Computed values

compound	space group	method	real part ε1 of the complex permittivity for 633 nm light	imaginary part of the dielectric function at 633 nm
titanium indium nitride (Ti3InN)	Pm-3m	r2SCAN	13	18